* atomic O adsorbed on bare diamond(100), with symmetric dimers (2×1), coverage 0.99 per nm²: r2SCAN+rVV10 vacuum level shift on adsorption 0.12 eV